C-type Y2O3, Sb incorporated on the Y sublattice, Y sublattice position coordinated by 6 O atoms, mean separation 2.28 Å, total spin magnetization 0 μB (charge state -2), 1 μB (charge state -3) / DFT-HSE06 (remark: it has rearranged away from the named sites; one charge is never the lowest (negative U); from an extrapolated curve; such values missed their lab check) / reorganization energy in charge state -3, from the optimized geometry of charge state -2 1.75 eV
monoclinic Ga2O3, Ca incorporated on the Ga sublattice next to Cl incorporated on the O sublattice, charge +1, spin 1/2, on the O site with 3 Ga at a mean 1.91 Å and the Ga site with 6 O at a mean 2.00 Å, about C1 symmetry, nucleus: Ga with 4 O at 1.81 to 1.91 Å, 1.91 Å from the atom with the most spin / r²SCAN on HSE06 geometries / CQ(⁶⁹Ga) 27.5 MHz / net spin within the atom's Voronoi cell -0.006 electrons
a-In-Ga-O (cation ratio In:Ga = 2:1), In atom (with a share of the trapped electrons; neighbours O at 2.19, 2.19, 2.20 and 2.23 Å; nearest metal In at 2.77 Å; 4.04 Å from the defect) at interstitial H (charge -1; as a hydroxyl; nearest metals Ga at 2.4 Å, In at 2.7 Å, In at 2.8 Å, Ga at 2.8 Å and In at 3.0 Å) / LAK on r²SCAN geometries (remark: such values missed their lab check, which had only other elements; a learned potential made the glass; it may ionize in a larger cell; metals trap two of the electrons, and in HSE06 such forms are almost never as stable as charge +1) / quadrupole coupling constant C_Q of ¹¹⁵In 189 MHz / quadrupolar asymmetry parameter ηQ 0.77
amorphous In-Ga-Zn oxide (In:Ga:Zn = 10:1:1), Ga atom (with a share of the trapped electrons; neighbours O at 1.84, 1.88 and 1.94 Å; nearest metal In at 2.90 Å; 1.72 Å from the defect) at an O vacancy (charge 0; the missing O was bonded to 3 In and 1 Ga; nearest metals Ga at 1.7 Å, In at 1.9 Å, In at 2.4 Å, In at 2.9 Å and In at 3.5 Å) / DFT-r2SCAN (remark: a learned potential made the glass) / increase in s-electron count within the atomic sphere relative to the same atom without the defect 0.08
cubic La2O3, Ag interstitial / DFT-HSE06 (remark: a further charge may be stable; a lower state may be missing; the carriers may be the host's own; a charge may not be stable; this method missed its lab check) / lowest stable net charge -1 e
amorphous In-Ga-Zn-O (In:Ga:Zn = 5:1:6), O atom (neighbours Zn at 1.90 Å (which has 4 O), Zn at 1.90 Å (4 O), Zn at 2.00 Å (4 O), Zn at 2.05 Å (4 O)), defect-free, melt-quenched sample 6 / LAK ΔSCF on r²SCAN geometries (remark: not checked against measurements; a learned potential made the glass) / ΔEB(O 1s) with respect to the pristine-film O average 0.02 eV
SiO2(101) (α-cristobalite, 4.9 single silanols/nm²), band of the symmetric C-H stretch of CH2 bonded to two C (one mode per cell) at the reacting site before the step O-Ru(EtCp)* + N2H4 → O-Ru(NHNH2)* + EtCpH (earlier: Ru(EtCp)(dmpd) binds at O-H and loses dmpd as Hdmpd; dmpd = 2,4-dimethylpentadienyl), in-plane cell area of 1.6 nm² / DFT-PBEsol (remark: not checked against measurements; another conformer than in r2SCAN+rVV10) / infrared band strength per cell for out-of-plane polarisation 2.6 km/mol
bare MgO(100), ordered monolayer of the amine C18H39N (R-NH2 → RNH2*, R = octadecyl), 3.79 molecules per nm², 1 per cell / optB88-vdW on rev-vdW-DF2 geometries (remark: this kind of calculation missed its lab check; such changes were mostly too negative) / ΔΦ (vacuum level shift, no band bending) -1.31 eV